Computed values

## the reaction NH3* → NH2* + H* on Mo(321) precovered with 10.8 F per nm², 1.11 nm² cell
harmonic transition-state theory on optB88-vdW//rev-vdW-DF2 results
remark: the same calculation in rev-vdW-DF2 missed its lab check on clean surfaces' barriers; any barrier to entering the layer is left out
log10 of the reaction probability per collision from the gas (300 °C, if the layer doesn't block it): -5.5

## reaction Ir(EtCp)(chd)* → Ir(EtCp)* + chd* on Ir(211) precovered with 5.5 H per nm², 1.82 nm² cell, chd: 1,3-cyclohexadiene
harmonic transition-state theory on RPBE//rev-vdW-DF2 results
remark: DFT didn't follow the whole path; the saddle is mainly another motion than the bond's breaking; may be too fast, as any rise to the separated fragments isn't counted
log10 of the reaction probability per collision from the gas (300 °C, if the layer doesn't block it): -15.8